Q: What does the study of a defect (r2SCAN, against HSE06's band edges) give for interstitial O in stannite Cu2HgSnSe4 (space group I-42m)?
A: The defect's formation energy in mid-gap, under the growth that favours it is 2.40 eV and the interstitial's formation energy in mid-gap, from its element is -0.13 eV.

Q: What does the study of a defect (r2SCAN, against HSE06's band edges) give for Bi-site Fe in mullite-type Bi2Al4O9?
A: The defect's formation energy in mid-gap, under the growth that favours it is 1.47 eV.

Q: What does the study of a defect (r2SCAN+rVV10, against HSE06's band edges) give for O-site N in orthorhombic SnO (tin monoxide) (space group Pmn2_1)?
A: The defect's formation energy in mid-gap, under the growth that favours it is 1.69 eV.

Task: estimate the the study of a defect (r2SCAN, against HSE06's band edges) result for Si-site Co in tetragonal MgCdSi2P4 (space group I-4).
Answer: defect's formation energy in mid-gap, under the growth that favours it 2.55 eV and defect's formation energy in mid-gap on its cheapest site, under the growth that favours it 2.55 eV

Task: estimate the the study of a defect (r2SCAN, against HSE06's band edges) result for a substitutional Ti atom in Ge (germanium).
Answer: defect's formation energy in mid-gap, under the growth that favours it 2.95 eV

Q: What does the study of a defect (r2SCAN+rVV10, against HSE06's band edges) give for a P interstitial defect in orthorhombic BaGa2Sb2 (space group Pnma)?
A: The defect's formation energy in mid-gap, under the growth that favours it is 2.28 eV and the interstitial's formation energy in mid-gap, from its element is 1.56 eV.

Q: What does the study of a defect (r2SCAN, against HSE06's band edges) give for the O self-interstitial in clinoenstatite (magnesium metasilicate)?
A: The defect's formation energy in mid-gap, under the growth that favours it is 2.63 eV and the interstitial's formation energy in mid-gap, from its element is 1.53 eV.

Task: estimate the the study of a defect (r2SCAN, against HSE06's band edges) result for Fe on Si's site in MgZnSi2As4 (space group I-4).
Answer: defect's formation energy in mid-gap, under the growth that favours it 1.09 eV